- monoclinic HfO2, interstitial N atom (N_i), spin magnetic moments of 0 and 1 μB in charge states +1 and 0, respectively, metastable in charge state 0: HSE06 (remark: depends on the cell's size; the host also self-traps holes; such energies were too low in their lab check) vertical transition energy for radiative hole capture, initial charge state 0 4.59 eV